{"formula": "tungsten indium oxide (WInO₄)", "sg": "#65", "case": "+3% biaxial strain in the (001) plane, other dimensions held", "xc": "r2SCAN meta-GGA", "mean distance to the nearest neighbour [Å]": 2.007, "shortest distance from In to its first shell of neighbours [Å]": 2.183, "longest distance from In to its first shell of neighbours [Å]": 2.242}
{"formula": "gold silver indium antimonide (Au₂Ag₈InSb)", "sg": "#12", "xc": "MACE-MPA-0 (machine-learned potential)", "bulk modulus [GPa]": 79}